Computed values

Within r2SCANh, pseudowollastonite-type BaGeO₃ (space group C2/c, #15) is found to have a computed E_gap of 5.2 eV.

Within hybrid DFT (HSE06), PaCsO₃ (space group Pm3̄m, #221) is found to have a computed E_gap of 4.8 eV.